Computed values

At the Boltzmann equation in PET-MAD (on a structure that the potential relaxed and DFT didn't) level, cubic lithium zinc antimonide (temperature: 300) shows a free path beyond which half of the heat is carried at 300 K by the Boltzmann equation in a learned potential of 24.1 nm.